Computed values

1. the reaction CH3N(CH3)CHCH2* → N(CH3)2* + CH2CH* on Al-terminated NiAl(100): rev-vdW-DF2 C–N distance in the transition state, breaking bond 2.46 Å, magnitude of the imaginary vibrational wavenumber at the saddle point, slab kept rigid 242 1/cm, net Bader charge on the adsorbate in the activated complex -1.72 e, ZPE correction to the forward barrier -0.16 eV